First-principles data

With PBEsol, we obtain for SrInN (space group P4/nmm) an electronic density of states near the Fermi level (within about 0.4 eV) of 0.166 states/eV per atom.

Calculations on Au$_{4}$Mn (space group C2/m) with vdW-DF-C09 (remark: not the ground state) yield an electronic density of states near the Fermi level (within about 0.4 eV) of 0.385 states/eV per atom and a maximum local spin moment of 4.072 μB. When Au4Mn (I4/m) is measured, the ordered moment is 4.15 μB (for Mn, ordered alloy).

Calculations on Au3Sn6BiSb2 (space group C2/m) (+0.75% uniaxial strain along [001]) with HSE06 yield an electronic density of states near the Fermi level (within about 0.4 eV) of 0.399 states/eV per atom, a strain energy of 0.240 meV per atom and a uniaxial tensile stress (negative in compression) of 0.260 GPa.

Calculations on Sn$_{3}$NbS$_{8}$ (space group P-3m1) (at 1 gigapascals) with rVV10 yield an electronic density of states near the Fermi level (within about 0.4 eV) of 0.323 states/eV per atom.